First-principles data

With r²SCAN shifted to the HSE06 gap, we obtain for K4Na2Pd(HIO6)2·8H2O [P-1] a refractive index at long wavelengths of 1.63, an electronic permittivity of 2.67, a refractive index at 589 nm of 1.65, a birefringence at long wavelengths of 0.101, a birefringence at 589 nm of 0.116 and a Abbe number of 40.
Calculations on triclinic SnV2(P2O7)2 [P1] with r²SCAN+U shifted to the HSE06 gap yield a refractive index at long wavelengths of 1.77, an electronic permittivity of 3.12, a refractive index at 589 nm of 1.80, a birefringence at long wavelengths of 0.061, a birefringence at 589 nm of 0.071 and a Abbe number of 34.
Calculations on monoclinic HfTi2O6 [C2/m] with r²SCAN shifted to the HSE06 gap yield a refractive index at long wavelengths of 2.19, an electronic permittivity of 4.81, a refractive index at 589 nm of 2.26, a birefringence at long wavelengths of 0.085, a birefringence at 589 nm of 0.096 and a Abbe number of 27.
Calculations on monoclinic C10H8Cl2Fe [C2/c] with r²SCAN+rVV10 shifted to the HSE06 gap yield a refractive index at long wavelengths of 1.80, an electronic permittivity of 3.26, a refractive index at 589 nm of 1.83, a birefringence at long wavelengths of 0.134, a birefringence at 589 nm of 0.159 and a Abbe number of 40.